First-principles data

beta-PbO2 [P42/mnm], bromine substituting for oxygen, 1 in 16 by PBEsol → substitution energy 1.30 eV
Ga3Al4PAs6 [Cm], germanium substituting for gallium (next to 2 As and 2 P), 1 in 6 by r2SCAN+D3(BJ) (remark: doubtful: it includes the strain energy of another functional's geometry) → substitution energy 1.74 eV
Cs4Cl3Br [Cmmm], I substituting for Cl (site 2 of 2), 1 in 12 by WC (remark: doubtful: it includes the strain energy of another functional's geometry) → substitution energy 0.83 eV
molybdenum nickel phosphide MoNiP [Pnma], chromium substituting for molybdenum, 1 in 8 by r2SCAN-L (remark: doubtful: it includes the strain energy of another functional's geometry) → substitution energy -0.09 eV
HfPt6Cu [P4/mmm], Ni substituting for Cu, 1 in 4 by MACE-MPA-0 (machine-learned potential) → substitution energy 0.29 eV
Mg2Cd2Se3Te [C2], antimony substituting for selenium (site 2 of 2), 1 in 12 by PBEsol+D3(BJ) (remark: doubtful: it includes the strain energy of another functional's geometry) → substitution energy 2.85 eV
indium tin telluride In2SnTe [I-42d], phosphorus substituting for tin, 1 in 8 by r2SCAN (remark: doubtful) → substitution energy -0.17 eV
zirconium copper silicide ZrCuSi2 [P4/nmm], gold substituting for copper, 1 in 8 by optB88-vdW (remark: doubtful: it includes the strain energy of another functional's geometry) → substitution energy 0.31 eV
In7PAs6 [P1], Sb substituting for As (site 2 of 6), 1 in 12 by PBEsol+D3 (remark: doubtful: it includes the strain energy of another functional's geometry) → substitution energy 0.38 eV
Mg2Cd4S3Se3 [P2/m], chlorine substituting for selenium (next to 2 Cd and 4 Mg), 1 in 6 by PBEsol+D3(BJ) (remark: doubtful: it includes the strain energy of another functional's geometry) → substitution energy -0.59 eV
Bi4As2S3 [P-3m1], Te substituting for S (3-fold site), 1 in 12 by rVV10 → substitution energy 0.39 eV
Sn4Sb3Te [Cmmm], selenium substituting for tellurium, 1 in 4 by HSE06 → substitution energy -0.14 eV